Calculated properties

Task: estimate the HISS result for substitutional aluminum (Al_Zr) near the interface in an amorphous ZrO2-on-Al2O3 stack, both layers amorphous (8-coordinated site (all O) in amorphous ZrO2, 2.7 Å away from interface 1) (remark: one site in one model; shallow levels aren't counted; includes a wider rearrangement of the stack).
Answer: lowest-formation-energy charge state with the Fermi level at the valence band edge of amorphous ZrO2 1 e and stable charge state at the CBM of amorphous ZrO2 -1 e